DD-RSH-CAM run on Mg4ZnSSe4 [#1], uniaxial ε_[001] = -3%, ε⊥ = 0 finished: computed min. direct gap = 4.155 eV
HSE run on KAuSe2 [#127] finished: computed min. direct gap = 1.954 eV
HSE run on Cd2Hg4S3Se3 [P3m1], +1.2% biaxial strain in the (0001) plane finished: computed min. direct gap = 0.376 eV
HSE06+D3(BJ) run on C10H14O4Pt [P-1], at 4 GPa finished: computed min. direct gap = 3.489 eV
HSE run on InGaB2As4 [#1], biaxial ε∥ = -0.75%, (001) plane finished: computed min. direct gap = 0.912 eV
DD-RSH-CAM run on C5H4N2O2 [#11], uniaxial [010] strain of -2% finished: computed min. direct gap = 6.557 eV
rSCAN run on CTe2 [#60], at 0.5 GPa finished: computed min. direct gap = 0.864 eV
r²SCANh run on NaP3 [#12] finished: computed min. direct gap = 1.097 eV, median ħω of optical transitions = 1.965 eV
r²SCAN50 run on Ge4STe3 [#160] (remark: doubtful) finished: computed min. direct gap = 1.942 eV
evGW@r²SCAN run on C2I4O2Pt2 [#15] finished: computed min. direct gap = 3.958 eV
SCAN run on ScAlCl6, 2D form, in-plane strain: +3%, biaxial finished: computed min. direct gap = 4.307 eV
r²SCAN run on V4CrSe4 [#87], at the lattice parameters of V4CrTe4 finished: computed min. direct gap = 0.524 eV
HSE run on TeS [#1] finished: computed min. direct gap = 1.386 eV
r²SCAN0 run on Sr4Bi2O [#107] finished: computed min. direct gap = 2.545 eV
MS-B86bl run on Cs2AgInCl6 double perovskite [#225] finished: computed min. direct gap = 1.471 eV
DD-RSH-CAM run on C4H7N3Te2 [#14] (remark: doubtful: the cells may differ in a second way, such as a distortion that only some of them made, so their differences needn't come from the stated change) finished: computed min. direct gap = 2.222 eV